compound; symmetry; system; method; formation energy per atom [eV/atom]; measured
MnO2; Fd-3m; -; DFT-r2SCAN; -1.93; MnO2 (pyrolusite, P42/mnm): formation enthalpy = -520.9 kJ/mol, or -1.8 eV/atom (298 K)
MgAg2SiS4; No. 7; -; r2SCAN+rVV10; -0.78; -
Zn4PdLi; No. 63; -; r2SCAN+rVV10; -0.32; -
Mg16Ge7Si8CN32; No. 1; -; r2SCANh; -0.96; -
Ni48Ba4B24S; No. 8; non-spin-polarized; DFT-r2SCAN; -0.30; -
La6Au8Zn3; Pm; no spin; DFT-r2SCAN; -0.74; -
Cd24Hg7GeSe32; No. 215; non-spin-polarized; r2SCAN+rVV10; -0.59; -
Bi2Sb2S3; No. 166; -; r2SCAN+D4; -0.29; -